Formula	Symmetry	Case	Functional	Result
Zr4CoCuAs2	Pm	-	r2SCAN meta-GGA	V_zz(Co) -3.98 ×10²¹ V/m²; η of the EFG at Co 0.39; Co NQCC (absolute value) 40.4 MHz; max. NQR freq. (Co) 8.52 MHz; V_zz(Cu) 3.32 ×10²¹ V/m²; η of the EFG at Cu 0.92
Ca8SnGe2	C2/m	119Sn nuclear gamma resonance (NGR) spectrum	r2SCAN meta-GGA	Sn isomer shift δ (vs. CaSnO3 or SnO2) 2.01 mm/s; tin quadrupole splitting Δ 1.13 mm/s; V_zz(Sn) 11.9 ×10²¹ V/m²; η of the EFG at Sn 0.99
NaGaOSe	Pmc21	-	r2SCAN meta-GGA	avg. Bader charge (Na) 0.87 e; avg. Bader charge (Ga) 1.54 e; avg. Bader charge (O) -1.36 e; avg. Bader charge (Se) -1.04 e
Ir2PdZn8	Immm	-	r2SCAN meta-GGA	shear modulus μ 33.1 GPa; Young's modulus 92.0 GPa; Poisson's ratio 0.39; crystallographic density D_x 10.7 g/cm³; B 137 GPa; elastic anisotropy (universal index) 2.9
Tl2Ag2GeTe4	Fmm2	-	r²SCAN+rVV10	occupied Ge 4s band centre relative to the VBM -9.48 eV; number of electrons in occupied 4p states per Ge atom 2.5; number of electrons in occupied 5s states per Te atom 1.8; occupied Te 5s band centre relative to the VBM -11.07 eV; number of electrons in occupied 5p states per Te atom 4.4; occupied Te 5p band centre relative to the VBM -2.48 eV
Nb3Mo(PO4)6	R3	-	r²SCAN+U	magnetic moment on the molybdenum atom 1.76 μB
Ti2V2O7	C2/m	-	r²SCAN+U	average atomic basin volume of titanium from Bader analysis 7.5 Å3; average atomic basin volume of vanadium from Bader analysis 8.7 Å3; average atomic basin volume of oxygen from Bader analysis 14.4 Å3
double perovskite Ba2NiOsO6	-	-	r²SCAN+U	CIELAB lightness 54; CIE a* 1; b* coordinate in CIELAB colour space -10; colour coordinate C* (CIELAB) 10